Hf2SSb (R3m, no. 160) was studied in MACE-MPA-0 (machine-learned potential) (remark: without LO-TO splitting), where its highest phonon wavenumber at q = 0 (without LO–TO splitting) equals 282 cm-1.
BiBr3CdCl3Rb (P1, no. 1) was studied in PBEsol (remark: without LO-TO splitting), where its highest phonon wavenumber at q = 0 (without LO–TO splitting) equals 225 cm-1.
Within r2SCAN+D3(BJ), Na2CsNbO4 (I-42m) (-3% biaxial strain in the (001) plane, other dimensions held) (remark: without LO-TO splitting) is found to have a highest phonon wavenumber at q = 0 (without LO–TO splitting) of 830 cm-1.
Within PBEsol, CNbV2 (Cmcm, no. 63) (remark: without LO-TO splitting) is found to have a highest phonon wavenumber at q = 0 (without LO–TO splitting) of 574 cm-1.
Within Stillinger-Weber (force field), CdHgSe3Zn (Cc, no. 9) (-2% [010] uniaxial strain) (remark: without LO-TO splitting) is found to have a highest phonon wavenumber at q = 0 (without LO–TO splitting) of 312 cm-1.
Within r2SCAN, Al3GaN2P2 (P3m1, no. 156) (+4.5% biaxial strain parallel to (0001), zero out-of-plane strain) (remark: without LO-TO splitting) is found to have a highest phonon wavenumber at q = 0 (without LO–TO splitting) of 679 cm-1.
CrB4 (Immm) (+1.6% uniaxial strain along [100], other dimensions held) was studied in MACE-MPA-0 (machine-learned potential) (remark: without LO-TO splitting), where its highest phonon wavenumber at q = 0 (without LO–TO splitting) equals 866 cm-1.
NaAlSe2 (C2/c) (-1.6% biaxial strain in the (001) plane) was studied in HSE06 (remark: without LO-TO splitting), where its highest phonon wavenumber at q = 0 (without LO–TO splitting) equals 427 cm-1.